Calculated properties

tmm adsorbed on Ru(10-11), tmm: trimethylenemethane
functional: rev-vdW-DF2
shortest C–Ru bond length between adsorbate and surface: 2.15 Å
longest C-C bond length in the adsorbate: 1.47 Å